r²SCAN+rVV10 predicts that a-In2O3-ZnO (molar ratio 61.3:38.7) (remark: a learned potential made the glass) has a site-averaged In Born charge of 3.22 e, a site-averaged O Born charge of -2.15 e and a site-averaged Zn Born charge of 2.16 e.